With r2SCAN meta-GGA, we obtain for Rh3ZrCa2 in Cmmm an absorption of a small sphere in water (400 to 700 nm) of 23 μm²/μm³ and an absorption of a small sphere in water (700 to 1350 nm) of 6.1 μm²/μm³.